Computed values

crystal & symmetry & system & theory & remark & result \\
\hline
ordered Hf0.5Zr0.5O2 & Pc, No. 7 & La replacing Hf adjacent to Al replacing Hf, polar orthorhombic phase, Hf and Zr in alternate (001) planes, charge -2 & r2SCAN & such values missed their lab check & initial-state O 1s binding-energy shift from the perfect crystal (one atom 4.0 Å from the defect's centre, the higher in value of 2 sorts there) -0.48 eV; initial-state O 1s binding-energy shift from the perfect crystal (one atom 4.1 Å from the defect's centre) -0.53 eV \\
amorphous In-Ga-Zn-O (In:Ga:Zn = 5:1:3) & - & O atom (bonded to 2 In and 2 Zn; 3.41 Å from the defect) at an O vacancy (charge +2; the missing O was bonded to 2 In and 2 Zn; nearest metals Zn at 1.8 Å, Zn at 2.0 Å, In at 2.4 Å, In at 2.4 Å and Ga at 3.1 Å) & r2SCAN & such values missed their lab check; a learned potential made the glass; includes a lasting rearrangement of the glass & quadrupole coupling C_Q of ¹⁷O -2.16 MHz; field-gradient asymmetry η 0.78 \\
Ge-O bond breaking by H2O2(aq), without O-O scission, in SiGe modeled as a Ge(SiH3)3-OH cluster & - & 3 further explicit waters, etchant at 1 mol/L, direct path with no adduct & PBE0-D3(BJ)/SMD//B3LYP-D4 & this method missed its lab check; the change with temperature is unreliable & log10 of the Eyring rate per bond in s⁻¹ (80 °C, 1 mol/L of etchant) -3.3 \\
Cl on O's site in amorphous In-Zn oxide (In:Zn = 2:1) & - & at an O site originally bonded to Zn at 1.87 Å, In at 2.04 Å, Zn at 2.05 Å & HSE06 (relaxed in HSE06) & a learned potential made the glass; not checked against measurements; one site in one model; one of its charges may have a lower form; includes a lasting rearrangement of the glass & transition level below conduction band (+1/-1) -0.94 eV \\
CH2OH on Ru(0001) with 0.6 p-cymene nm⁻² preadsorbed & - & 1.59 nm² cell, cymene: p-cymene & optB88-vdW//rev-vdW-DF2 & the same calculation in rev-vdW-DF2 missed its lab check on clean surfaces; the clean surface's cell may differ in width & change in adsorption energy from the clean surface (positive if weaker) 0.02 eV \\
diamond cubic Si & Fd-3m & interstitial Si, net spin 1 μB at charge +1 and 0 μB at charge 0, in a metastable form at charge 0 & HSE06 + one-dimensional multiphonon theory & one charge is never the lowest (negative U); one vibration describes it poorly; from an extrapolated curve; such values missed their lab check badly, and real capture can be far faster & direct multiphonon capture cross-section at 450 K (hole capture at charge 0) 1.5e-15 cm²; direct multiphonon capture coefficient at 300 K (hole capture at charge 0) 1.9e-08 cm³/s; activation energy of the capture cross-section near 300 K (hole capture at charge 0) 0.02 eV \\
CH3C(CH2)(CH3)N* → CH3C(CH2)CH3* + N* on Mo(110) already carrying 23.2 × 10¹⁴ B adatoms/cm² & - & 1.12 nm² cell & rev-vdW-DF2 & this method missed its lab check on clean surfaces' barriers & activation barrier from the adsorbed reactant 1.11 eV; reverse activation barrier from the separately adsorbed products 1.39 eV; energy of the transition state less that on the clean surface, both relative to the gas 0.85 eV \\
amorphous ternary oxide containing indium and gallium in a mole ratio of 1 to 1 & - & O atom (neighbours Ga at 1.88 Å (which has 4 O), Ga at 1.93 Å (4 O), Ga at 1.95 Å (4 O); 2.36 Å from the defect) at an O vacancy holding one H (charge +1; as H on metal; the missing O was bonded to 2 In and 2 Ga; nearest metals Ga at 2.1 Å, In at 2.2 Å, Ga at 2.4 Å, In at 2.9 Å and In at 3.4 Å) & HSE06 on r2SCAN geometries & such values missed their lab check; a learned potential made the glass; the structure isn't a minimum in HSE06 & quadrupole coupling C_Q of ¹⁷O 6.94 MHz; field-gradient asymmetry η 0.24 \\
4-atom Co nanocluster on the (101) face of α-cristobalite SiO2 carrying 2.4 Me3SiO groups/nm² and 2.4 OH groups/nm² & - & unreacted with the surface & r2SCAN+rVV10 & this method missed its lab check; may include a change of the surface itself; an atom lies within the surface; rests on an intact structure that is metastable against reacting with the surface; the flat form isn't level & energy of the heaped or upright form less the flat-lying form -0.77 eV \\
monoclinic ZrO2 & - & Ir replacing Zr, charge -2, spin 1/2, about C1 symmetry, nucleus: Zr with 7 O at 2.05 to 2.22 Å, 3.58 Å from the atom with the most spin & DD-PBE0 on HSE06 geometries & this charge is never the stable one & net spin on the atom (in its Voronoi cell) 0.002 electrons \\
HfSiO4 & I4_1/amd, No. 141 & Ti replacing Hf adjacent to P replacing Si, charge -2, spin 1/2, about C1 symmetry, nucleus: Ti with 7 O at 2.05 to 2.55 Å, part of the defect and with the most spin & r2SCAN on HSE06 geometries & transition-metal guests' couplings missed their lab check; much of the isotropic part may be the PAW potential's error; the orbital term is left out, and may be large; in a test radical the isotropic part was over 25% off the all-electron value & isotropic ⁴⁷Ti hyperfine coupling a 27.9 MHz \\
bimolecular gas-phase exchange MoF6 + In(CH3)3 → Mo(CH3)F5 + In(CH3)2F & - & - & PBE0-D3(BJ)//ωB97X-D3(BJ) (ωB97X-V for some structures) & not checked against measurements & activation enthalpy at 298 K (from separated reactants, singlet path) 29.9 kJ/mol \\
AlN in the zinc blende structure with silicon occupying 8.33% of the cation sites and carbon 8.33% of the anion sites & - & stress-free, one quasi-random Al44Si4C4N44 cell & HSE06 on r2SCAN+rVV10 geometries & not checked against measurements & energy relative to the wurtzite phase 39.0 meV per formula unit \\
4H-SiC(0001), with one OH on each top Si atom & - & ordered monolayer of the aminosilane C16H21NSi (O-H* + R-SiMe2(NMe2) → O-SiMe2R* + HNMe2, R = biphenyl-4-yl), 2.04 molecules per nm², 1 per cell & BEEF-vdW on rev-vdW-DF2 geometries & this kind of calculation missed its lab check; on the hexagonally stacked one of this polytype's two terraces; such changes were mostly too negative; the uncoated slab has two close forms, which differ in work function; the reference surface relaxed to a lower form & change in work function on coating (the step in the vacuum level, with no band bending) -0.46 eV \\
polar orthorhombic (Pca21) Hf0.5Zr0.5O2 with Gd on 12.5% of the cation sites and F on 6.25% of the anion sites & - & stress-free, one quasi-random Hf14Zr14Gd4O60F4 cell, single domain, axis 1 the long one and 3 along the polarization as counted from fluorite & r2SCAN & not checked against measurements & elastic constant C44 83 GPa; elastic constant C55 78 GPa; elastic constant C66 111 GPa \\
MoSi2 & I4/mmm, No. 139 & V impurity, rich limits set by the pure elements or spontaneous vacancies, ignoring other compounds & optB86b-vdW on r2SCAN geometries & the same calculation in r2SCAN missed its lab check; may not be converged with the cell's size; this route is in doubt & equilibrium activation energy of diffusion by Mo vacancies, from its most stable site (Mo-rich) 9.52 eV; equilibrium activation energy of diffusion by Mo vacancies, from its most stable site (Si-rich) 8.15 eV \\